First-principles data

## GaAlNP (R3m, #160)
DFT (LDA) results
formation energy: -0.49 eV atom⁻¹

## SnTi2Te6 (C2/m)
r2SCAN+rVV10 results
crystal density: 6.031 g/cm^3
average nearest-neighbour interatomic distance: 2.785 Å
lattice constant a: 13.73 Å
length of lattice vector b: 3.855 Å
unit cell dimension c: 11.47 Å
lattice parameter β (conventional cell): 117.3 °